## NaSr2AcSe4 in P2/m, No. 10
HSE06 hybrid DFT results
average nearest-neighbor distance around Se (CN = 6): 3.130 Å

## In2Sb2SeSTe4 in Cm
r2SCAN+D3(BJ) results
average nearest-neighbor distance around Se (CN = 6): 2.975 Å
average nearest-neighbor distance around S (CN = 6): 2.949 Å

## ordered Pb2SnSTe0.5Se1.5 in C2, No. 5
r2SCAN meta-GGA results
average nearest-neighbor distance around Se (CN = 6): 3.091 Å
average nearest-neighbor distance around Te (CN = 6): 3.182 Å

## CaMg2SeS2 in Immm
r2SCAN meta-GGA results
average nearest-neighbor distance around Se (CN = 6): 2.782 Å

## K2SnHfTe3Se in Pm, No. 6
r2SCAN meta-GGA results
average nearest-neighbor distance around Se (CN = 6): 3.177 Å
average nearest-neighbor distance around Te (CN = 6): 3.260 Å

## ordered La2Al2Se0.5S0.5 in C2/m, No. 12
r2SCAN meta-GGA results
average nearest-neighbor distance around Se (CN = 6): 3.088 Å
average nearest-neighbor distance around S (CN = 6): 3.038 Å

## Na2YBiTe3Se in Pm, No. 6
HSE06 hybrid DFT results
average nearest-neighbor distance around Se (CN = 6): 3.047 Å
average nearest-neighbor distance around Te (CN = 6): 3.176 Å

## Y6Ge3SeS2 in C2/m, No. 12
r2SCAN meta-GGA results
average nearest-neighbor distance around Se (CN = 6): 2.950 Å
average nearest-neighbor distance around S (CN = 6): 2.906 Å